Computed values

## a-In₂O₃, O atom (bonded to 4 In at 2.08 to 2.29 Å), defect-free, melt-quenched sample 4
r2SCAN meta-GGA results
remark: such values missed their lab check; a learned potential made the glass
quadrupole coupling C_Q of ¹⁷O: -2.83 MHz
field-gradient asymmetry η: 0.58

## amorphous InGaZnO_x (In/Ga/Zn molar ratio 2/1/1), O atom (bonded to 1 In and 2 Ga at 1.81 to 2.12 Å), defect-free, melt-quenched sample 1
HSE06 on r2SCAN geometries results
remark: such values missed their lab check; a learned potential made the glass
quadrupole coupling C_Q of ¹⁷O: 5.46 MHz

## a-GaZnO (Ga:Zn = 2:1), O atom (bonded to 2 Ga and 1 Zn; 3.07 Å from the defect) at interstitial H (charge -1; as a hydroxyl; nearest metals Zn at 2.6 Å, Zn at 2.6 Å, Zn at 2.6 Å, Zn at 2.7 Å and Zn at 2.7 Å)
r2SCAN meta-GGA results
remark: such values missed their lab check; a learned potential made the glass; metals trap two of the electrons, and in HSE06 such forms are almost never as stable as charge +1; includes a lasting rearrangement of the glass
quadrupole coupling C_Q of ¹⁷O: 5.41 MHz
field-gradient asymmetry η: 0.82

## amorphous In-Ga-Zn oxide (In:Ga:Zn = 2:1:2), O atom (bonded to 2 In and 2 Zn; 3.41 Å from the defect) at interstitial H (charge -1; as H on metal; nearest metals Zn at 1.5 Å, Zn at 1.9 Å, Zn at 2.3 Å, In at 2.7 Å and Zn at 3.3 Å)
r2SCAN meta-GGA results
remark: such values missed their lab check; a learned potential made the glass; usually not the lowest form at this charge; includes a lasting rearrangement of the glass
quadrupole coupling C_Q of ¹⁷O: -1.53 MHz
field-gradient asymmetry η: 0.42